* NaSr2InCl6 [R3]: r2SCAN+rVV10 average QTAIM charge of Na 0.89 e, average QTAIM charge of Sr 1.63 e, average QTAIM charge of In 0.79 e, average QTAIM charge of Cl -0.82 e
* Cs2NpI2Br4 [I4/mmm]: r2SCAN+U average QTAIM charge of Cs 0.87 e, average QTAIM charge of Np 2.08 e, average QTAIM charge of I -0.60 e, average QTAIM charge of Br -0.66 e
* Ni₈GaB₂ [C2/m, no. 12]: r2SCAN average QTAIM charge of Ni 0.02 e, average QTAIM charge of Ga 0.37 e, average QTAIM charge of B -0.25 e
* BaSbS₂F [P4/nmm, no. 129]: r2SCAN average QTAIM charge of Ba 1.60 e, average QTAIM charge of Sb 1.25 e, average QTAIM charge of S -1.00 e, average QTAIM charge of F -0.84 e